Simulation summary

HSE06+D3 predicts that Sb₈Se₃S₉ (No. 2) has a volume of 23.6 Å³ per atom. HSE06 predicts that SrCd₃O₄ (No. 12) has a volume of 13.9 Å³ per atom. r²SCAN+U predicts that CaNi7Al16O32 (Cm) has a volume of 9.6 Å³ per atom. r²SCAN predicts that InAlS3 (P61) has a volume of 23.8 Å³ per atom. r²SCAN predicts that ZrNbSb (No. 62) has a volume of 21.0 Å³ per atom. r²SCANh predicts that CuIn₃Sb₂Te₂ (No. 115) has a volume of 32.5 Å³ per atom. r²SCAN gives Mn₅GeB₂ (No. 140) a volume of 10.7 Å³ per atom. r²SCAN predicts that Sr3Ni6Sb4P2 (Immm) has a volume of 19.3 Å³ per atom. r²SCAN gives Pd₆Ag₃Ge (No. 11) a volume of 15.7 Å³ per atom. r²SCAN+rVV10 gives Hg4ZnTeSe4 (I-4m2) a volume of 28.6 Å³ per atom. r²SCANh gives Ca7Cu16SnS16 (P-3m1) a volume of 17.3 Å³ per atom. optB86b-vdW gives 1T-zirconium ditelluride (No. 164) a volume of 29.7 Å³ per atom.